thermal ALD of Ir on Ir(111) from Ir(EtCp)(CO)2, then O2, then NH3, doses: 10 Pa for 2 s then 100 Pa for 10 s then 100 Pa for 10 s, with 5 s purges by a mean-field microkinetic model on r²SCAN+rVV10//rev-vdW-DF2 (worse than guessing on published processes) (remark: this model missed its lab check; the precursor already loosens a ligand as it lands; the model has no sink for the precursor's carbon, so any that stays limits growth; no sign that the precursor is stable; near this end, may be a numerical spike) -> T_max of the ALD window (temperature scan from 50 to 400 °C) 400 °C
surface reaction CCHCHO(ads) + O(ads) → CCHCO(ads) + OH(ads) on Ru(0001) by optB88-vdW//rev-vdW-DF2 (remark: not checked against measurements) -> Δ_rE for separately adsorbed species 0.65 eV